{"formula": "rhombohedral B₂PSb", "sg": "#160", "xc": "DFT-LDA", "theoretical band gap [eV]": 0.35}
{"formula": "GaP", "case": "pressure: 4 GPa", "xc": "B3LYP", "theoretical band gap [eV]": 2.80, "experiment": "GaP (zincblende, F-43m) at ambient pressure: band gap = 2.27 eV (300 K, indirect)"}
{"formula": "MoRuN", "sg": "P4/nmm", "case": "on the lattice of TaRuN", "xc": "DFT (PBEsol)", "theoretical band gap [eV]": 0.00}
{"formula": "2H-SiC", "sg": "P63mc", "case": "+1% biaxial strain in the (10-10) plane, other dimensions held", "xc": "GW (G0W0@PBE)", "theoretical band gap [eV]": 3.08, "experiment": "unstrained SiC (2H, P63mc): band gap = 3.33 eV"}